## amorphous In-Ga-O with In:Ga = 2:1, O atom (bonded to 1 In and 2 Ga at 1.84 to 2.13 Å), defect-free quenched configuration #5
HSE06 on r2SCAN geometries results
remark: such values missed their lab check; a learned potential made the glass
¹⁷O quadrupolar coupling constant C_Q: 6.06 MHz

## InGaZnO$_{4}$ (amorphous, low density, 4.75 g/cm³), O atom (bonded to 2 In, 1 Ga and 1 Zn; 3.08 Å from the defect) at an O vacancy holding one H (charge -1; as H on metal; the missing O was bonded to 3 In; nearest metals In at 1.7 Å, In at 1.7 Å, In at 2.2 Å, Zn at 3.1 Å and Zn at 3.3 Å)
LAK on r2SCAN geometries results
remark: such values missed their lab check; a learned potential made the glass; it may ionize in a larger cell; metals trap two of the electrons, and in HSE06 such forms are almost never as stable as charge +1; the sign means little, as η is near 1
¹⁷O quadrupolar coupling constant C_Q: -2.53 MHz

## amorphous In-Ga-O with In:Ga = 1:2, O atom (bonded to 1 In and 2 Ga; 3.71 Å from the defect) at an O vacancy holding one H (charge -1; as H on metal; the missing O was bonded to 1 In and 3 Ga; nearest metals Ga at 1.7 Å, Ga at 1.9 Å, Ga at 2.2 Å, In at 2.5 Å and Ga at 3.4 Å)
HSE06 on r2SCAN geometries results
remark: such values missed their lab check; a learned potential made the glass; it may ionize in a larger cell; metals trap two of the electrons, and in HSE06 such forms are almost never as stable as charge +1
¹⁷O quadrupolar coupling constant C_Q: 5.61 MHz

## a-InGaZnO (In:Ga:Zn = 3:2:1), O atom (bonded to 3 Ga; 2.62 Å from the defect) at an O vacancy holding two H (charge 0; as two H on metals; the missing O was bonded to 2 In and 1 Ga; nearest metals Ga at 2.0 Å, In at 2.0 Å, In at 2.2 Å, Ga at 3.2 Å and Ga at 3.4 Å)
LAK on r2SCAN geometries results
remark: such values missed their lab check; a learned potential made the glass
¹⁷O quadrupolar coupling constant C_Q: 4.05 MHz

## amorphous Ga-Zn oxide (Ga:Zn = 2:1), O atom (neighbours Ga at 1.82 Å (which has 4 O), Ga at 1.94 Å (4 O), Ga at 1.95 Å (4 O); 1.69 Å from the defect) at an O vacancy (charge +2; the missing O was bonded to 2 Ga and 1 Zn; nearest metals Ga at 1.9 Å, Ga at 2.1 Å, Zn at 2.5 Å, Ga at 3.4 Å and Ga at 3.5 Å)
LAK on r2SCAN geometries results
remark: such values missed their lab check; a learned potential made the glass
¹⁷O quadrupolar coupling constant C_Q: 6.72 MHz
η$_{Q}$: 0.15

## a-InGaZnO (In:Ga:Zn = 1:4:1), O atom (bonded to 1 In and 2 Ga; 3.51 Å from the defect) at interstitial H (charge +1; as a hydroxyl; nearest metals Zn at 2.4 Å, In at 2.7 Å, In at 2.8 Å, Zn at 2.9 Å and Ga at 3.2 Å)
HSE06 on r2SCAN geometries results
remark: such values missed their lab check; a learned potential made the glass
¹⁷O quadrupolar coupling constant C_Q: 5.40 MHz

## amorphous In-Ga-Zn oxide (In:Ga:Zn = 2:3:1), O atom (bonded to 2 Ga and 2 Zn at 1.88 to 2.06 Å), defect-free, quenched sample 5
r²SCAN results
remark: such values missed their lab check; a learned potential made the glass
¹⁷O quadrupolar coupling constant C_Q: 1.35 MHz
η$_{Q}$: 0.73

## a-InGaZnO (In:Ga:Zn = 1:2:1), O atom (bonded to 1 In, 1 Ga and 2 Zn at 1.96 to 2.11 Å), defect-free quenched configuration #8
r²SCAN results
remark: such values missed their lab check; a learned potential made the glass
¹⁷O quadrupolar coupling constant C_Q: -1.11 MHz
η$_{Q}$: 0.07